Computed values

crystal & system & theory & remark & infrared intensity (per cell, field normal to the surface) [km/mol] \\
\hline
hydroxylated α-cristobalite SiO$_{2}$(101) (single silanols, 4.9 OH/nm²) & band of the O-H stretch of weakly hydrogen-bonded OH bonded to Si (the lower in wavenumber of 2 such; 2 modes per cell) at the reacting site after the step O-SiMe3* + AlCl3 → O-AlCl2* + SiMe3Cl (earlier: SiMe3(NMe2) binds at O-H and loses NMe2 as HNMe2), 1.6 nm² cell & r²SCAN+rVV10 & not checked against measurements; the product may have lower forms & 140 \\